Calculations on ZrTi3Re8 (P3m1) with PET-OMat-S (machine-learned potential) yield an atomic volume of 17 Å³ per atom. With PBE, we obtain for YScGeSiO7 (P1, No. 1) an atomic volume of 13 Å³ per atom.